DFT results

RPBE ΔSCF on r2SCAN+rVV10 geometries predicts that a Zn atom (in C2H5Zn; bonded to C, and to 3 Ru of the surface) of the adsorbed product of the step ZnEt2 → ZnEt* + Et* on Ru(0001) slab with an ordered (2×2) overlayer of O adatoms in threefold hcp positions (¼ monolayer) (areal coverage of 0.99 per square nanometer) (remark: not checked against measurements; the product may have lower forms) has a core-level Zn 2p3/2 binding-energy shift (relative to Zn bonded to 2 C in gaseous ZnEt2, after adding the adsorbate-free surface's work function) of -2.16 eV.

r2SCAN+rVV10//rev-vdW-DF2 predicts that HF on O-precovered Rh(111) (11.9 O/nm²) (surface cell area 1.01 nm²) (remark: the same calculation in rev-vdW-DF2 missed its lab check on clean surfaces; the slab's lower magnetic state isn't used) has an adsorption energy, with more negative values meaning stronger binding of -0.28 eV and an adsorption energy difference from the bare surface (positive if weaker) of -0.03 eV.

r2SCAN-D4//PBE0-D3(BJ) predicts that the gas-phase reaction MgFCl → MgCl + F (remark: not checked against measurements) has a BDE at 298 K of 567.2 kJ mol⁻¹.

r2SCAN+rVV10//rev-vdW-DF2 predicts that the elementary step *HI + *O → *OH + *I on the Si-terminated (011) surface of IrSi (lattice parameters b < a < c) (remark: the same calculation in rev-vdW-DF2 missed its lab check) has an E<sub>a</sub> relative to separately adsorbed reactants of 0.02 eV.